r2SCAN predicts that ordered ScIn0.5Ga0.5O3 (space group R3) has a formation energy per atom of -2.86 eV atom⁻¹.